{"formula": "formation of cyclo[CH₂CH₂CH₂CH₂CH]* and H* from cyclo[CH₂CH₂CH₂CH₂CH₂]* on the Si termination of tetragonal MoSi₂(112)", "xc": "optB88-vdW//rev-vdW-DF2", "remark": "not checked against measurements", "energy change of the surface reaction, each species adsorbed on its own [eV]": -0.80}
{"formula": "the gas-phase reaction SiCl3(CH2CH2CH3) + SiH(OSiH3)3 → SiHCl2(CH2CH2CH3) + SiCl(OSiH3)3", "case": "second reactant: a molecular model of a hydride; surface modeled: silica", "xc": "ωB97M-V//ωB97X-D3(BJ)", "remark": "not checked against measurements", "ΔH_rxn at 298 K [kJ/mol]": -5.7, "ΔrG(100 °C, 1 bar) [kJ/mol]": -13.8, "ΔrG(200 °C, 1 bar) [kJ/mol]": -15.4, "ΔrG(300 °C, 1 bar) [kJ/mol]": -16.9, "ΔrG(400 °C, 1 bar) [kJ/mol]": -18.2}
{"formula": "beta-Si₃N₄", "sg": "P6₃/m, No. 176", "case": "Y substituting for Si (YSi), in the growth that favours it most, with chemical potentials relative to the elements of -3.21 eV for Y and -1.6 eV for Si", "xc": "r2SCAN with HSE06 band edges", "remark": "not converged with the cell's size; not checked against measurements", "defect formation energy at the valence band maximum (q = 0) [eV]": 5.10, "defect formation energy at the valence band maximum (q = -1) [eV]": 6.21, "defect formation enthalpy with the Fermi energy at midgap [eV]": 3.33}
{"formula": "gas-phase dissociative electron attachment e⁻ + Ti(NHMe)4 → Ti(NHMe)3⁻ + NHMe", "xc": "r2SCAN-D4//ωB97X-D3(BJ)", "remark": "not checked against measurements; a ground state's spin is unsure", "thermodynamic threshold energy at 0 K [eV]": 3.60}
{"formula": "neutral Fe atom interacting with a neutral Sb atom in vacuum", "case": "lowest electronic state found, head-on collision, by centre-of-mass energy", "xc": "scalar-relativistic MP2", "remark": "not checked against measurements", "apsis of the collision at 1 eV [angstrom]": 1.953, "apsis of the collision at 3 eV [angstrom]": 1.833, "apsis of the collision at 10 eV [angstrom]": 1.636, "apsis of the collision at 300 eV [angstrom]": 0.860}
{"formula": "[RhCl(CO)₂]2/AlCl₃/H₂ thermal ALD process for RhAl on Al/Rh-terminated RhAl(110)", "case": "doses: 10 Pa for 2 s then 100 Pa for 10 s then 100 Pa for 10 s, with 5 s purges", "xc": "a mean-field microkinetic model on r2SCAN+rVV10//rev-vdW-DF2 (worse than guessing on published processes)", "remark": "this model missed its lab check; growth from the precursor alone may be false; the model has no sink for the precursor's carbon, so any that stays limits growth; no growth of RhAl; that may be false, as this functional puts deposition too far uphill; not yet steady", "net growth per cycle (GPC) of Al at 100 °C [atoms/nm²]": 0.00, "net growth per cycle (GPC) of Rh at 100 °C [atoms/nm²]": 0.033}
{"formula": "I⁻ formation from gas-phase GaHI⁻ by neutral loss of GaH", "xc": "ωB97M-V//ωB97X-D3(BJ)", "remark": "not checked against measurements", "dissociation energy D_0 [eV]": 0.87}
{"formula": "amorphous In-Ga-Zn-O (In:Ga:Zn = 2:1:1)", "case": "O atom (bonded to 2 In and 1 Ga at 1.87 to 2.13 Å), defect-free, quenched sample 1", "xc": "HSE06 on r2SCAN geometries", "remark": "such values missed their lab check; a learned potential made the glass", "nuclear quadrupole coupling constant C_Q of ¹⁷O [MHz]": 2.34}
{"formula": "amorphous form of InGaZnO₄", "case": "O atom (of a hydroxyl; neighbours In at 2.23 Å (which has 5 O), In at 2.28 Å (6 O), In at 2.52 Å (6 O); H at 0.974 Å; 0.97 Å from the defect) at interstitial H (charge +1; as a hydroxyl; nearest metals In at 2.4 Å, In at 2.6 Å, Ga at 2.9 Å, In at 3.0 Å and Ga at 3.1 Å)", "xc": "LAK on r2SCAN geometries", "remark": "such values missed their lab check; a learned potential made the glass", "nuclear quadrupole coupling constant C_Q of ¹⁷O [MHz]": -6.51, "ηQ": 0.71}
{"formula": "the gas-phase dissociative ionization e⁻ + BO(OH) → B(OH) + O⁺ + 2 e⁻", "xc": "r2SCAN-D4//ωB97X-D3(BJ)", "remark": "not checked against measurements", "thermodynamic threshold energy at 0 K [eV]": 21.55}
{"formula": "low-k organosilicate glass (SiCOH) with a 1:1 CH3:Si ratio (Si₂₂C₂₂O₃₃H₆₆ supercell)", "case": "one HCl molecule, at one cell's bottleneck, centred 1.94 Å from the nearest atom of the undisturbed glass, closest contact H to O 1.60 Å", "xc": "r2SCAN on r2SCAN+rVV10 geometries", "remark": "not checked against measurements; the glass is a bond-switching model; a lower path may be missing", "gas permeation barrier, taken as the maximum insertion energy along the easiest path through the glass with respect to the free gas [eV]": 0.57, "percolation barrier for diffusion through the glass, measured from the deepest site [eV]": 0.69}
{"formula": "gas-phase dissociation CoCp(OH2) → Co(OH2) + Cp", "xc": "PBE0-D3(BJ)//ωB97X-D3(BJ)", "remark": "not checked against measurements", "bond strength (BDE, 0 K) [eV]": 3.17}
{"formula": "CrB-type ZrPt", "case": "r2SCAN structure, axes a < c < b", "xc": "r2SCAN meta-GGA", "remark": "the lattice has imaginary phonons at 295 K in one or more functionals", "average carrier speed at the Fermi level [×10⁵ m/s]": 5.75}
{"formula": "polar orthorhombic (Pca21) ZrO2 with Sc on 6.25% of the cation sites and compensating vacancies on 1.56% of the O sites", "case": "(111) film at +2% biaxial strain, one quasi-random Zr30Sc2O63 cell, single domain, axis 1 the long one and 3 along the polarization as counted from fluorite", "xc": "r2SCAN+rVV10", "remark": "not checked against measurements", "elastic stiffness coefficient c44 (Voigt notation) [GPa]": 72, "elastic stiffness coefficient c55 (Voigt notation) [GPa]": 57, "elastic stiffness coefficient c66 (Voigt notation) [GPa]": 93}
{"formula": "monoclinic HfO₂", "case": "interstitial N atom (Nᵢ), net spin 1 μB at charge 0 and 0 μB at charge -1", "xc": "r2SCAN meta-GGA", "remark": "this method missed its lab check", "acceptor ionization energy (0/-) [eV]": 1.85, "transition level ε(0/-) measured down from the CBM [eV]": 2.73}
{"formula": "bare Cu(111)", "case": "bis(cyclopentadienyl)ruthenium adsorbed on a full inhibitor layer of 3-hexyne (bound by hexyne → C6H9* + ½ H2; 2.7 per nm²), less one molecule per cell,, 1.48 nm² cell", "xc": "rev-vdW-DF2//r2SCAN+rVV10", "remark": "not checked against measurements", "molecular ΔE_ads (negative for binding) [eV]": -0.74}
{"formula": "amorphous oxide of In and Ga in the atomic ratio 2:1", "case": "In atom (bonded to 6 O; 2.80 Å from the defect) at interstitial H (charge +1; as a hydroxyl; nearest metals In at 2.5 Å, In at 2.6 Å, Ga at 2.6 Å, In at 2.6 Å and In at 2.7 Å)", "xc": "r2SCAN meta-GGA", "remark": "not checked against measurements; a learned potential made the glass; without the cell's charged background, about 0.2 eV higher per unit of positive charge; with the core hole its sign may differ", "initial-state ΔBE(In 1s) vs. the In mean in the defect-free film [eV]": -0.24, "In 1s binding energy shift in the initial-state approximation, relative to the same atom without the defect [eV]": 0.14}
{"formula": "wurtzite GaN with Ca on 8.33% of the cation sites and Ti on 8.33% of the cation sites", "case": "stress-free, one quasi-random Ga40Ca4Ti4N48 cell", "xc": "DFT-LDA", "remark": "the same calculation in r2SCAN+rVV10 missed its lab check", "ε∞,⊥": 6.16, "εzz^∞ (z ∥ c)": 6.43}
{"formula": "CCCCC adsorbed on Ru(10-15)", "xc": "rev-vdW-DF2", "net Bader charge of the adsorbate [e]": -1.71, "adsorbate-induced work function change, one adsorbate per 1.35 nm² [eV]": 0.13, "highest adsorbate normal-mode frequency (harmonic approximation) [cm-1]": 1277}
{"formula": "nitrogen incorporated in place of oxygen in the amorphous Ga₂O₃ network", "case": "at an O site originally bonded to Ga at 1.86 Å, Ga at 1.86 Å, Ga at 1.91 Å", "xc": "HSE06 hybrid DFT", "remark": "a learned potential made the glass; not checked against measurements, and a related check on crystals missed; a single hole may be bound too weakly; one site in one model; includes a lasting rearrangement of the glass", "effective correlation energy U [eV]": -1.29}
{"formula": "SbFCl⁺ + Cl + 2e⁻ channel in electron ionization of gaseous SbFCl₂", "xc": "PBE0-D3(BJ)//ωB97X-D3(BJ)", "remark": "not checked against measurements", "thermodynamic threshold energy at 0 K [eV]": 11.97}
{"formula": "gas-phase ion-pair dissociation e⁻ + CF₄ → CF₃⁺ + F⁻ + e⁻", "xc": "CCSD(T)//ωB97X-D3(BJ)", "remark": "not checked against measurements", "thermodynamic threshold energy at 0 K [eV]": 11.25}
{"formula": "homogeneous gas reaction MoF₆ + CH₃ → MoF₅ + CH₃F (abstraction route)", "xc": "r2SCAN-D4//ωB97X-D3(BJ)", "remark": "the same calculation in ωB97M-V missed its lab check on activation energies", "enthalpy barrier at 298 K with respect to the free reactants on the doublet potential energy surface [kJ/mol]": -2.3}
{"formula": "the reaction TiCp(NH)Cl3* → TiCpCl3* + NH* on N/Ti-terminated TiN(100)", "xc": "rev-vdW-DF2", "Ti-N bond length in the transition state (breaking bond) [angstrom]": 3.92, "abs(ν_imag) at the TS, rigid slab [cm-1]": 37, "Q_ads^TS (Bader, net) [e]": -1.53, "ΔZPE‡ (forward) [eV]": -0.07}